DFT results

formula	case	functional	remark	result
Rh(C2H4)2(acac)/HI thermal ALD of Rh on Rh(111) with an additional H2 pulse at the end of each cycle	doses: 10 Pa for 2 s then 100 Pa for 10 s then 100 Pa for 10 s, with 5 s purges, acac: acetylacetonate	a mean-field microkinetic model on rev-vdW-DF2 (worse than guessing on published processes)	this model missed its lab check; the model has no sink for the precursor's carbon, so any that stays limits growth; by-products leave only because the model's crowding weakens their binding; self-limited growth	net per-cycle Rh growth at 200 °C 1.4 atoms/nm²; net per-cycle Rh growth at 300 °C 2.0 atoms/nm²; net per-cycle Rh growth at 400 °C 2.4 atoms/nm²
thermal atomic layer deposition of RhSi from [RhCl(CO)2]2 and then SiH2I2 on the silicon-terminated RhSi(011) surface (MnP structure, b < a < c)	doses: 10 Pa for 2 s then 100 Pa for 10 s, with 5 s purges	a mean-field microkinetic model on rev-vdW-DF2 (worse than guessing on published processes)	this model missed its lab check; growth from the precursor alone may be false; the model has no sink for the precursor's carbon, so any that stays limits growth; saturation is unsure, as dense layers rebuild the surface; by-products leave only because the model's crowding weakens their binding; unlimited, CVD-like growth from an endless supply of gas; the amount may depend on the film's assumed reach	net per-cycle Rh growth at 400 °C 42 atoms/nm²; net per-cycle Si growth at 400 °C 56 atoms/nm²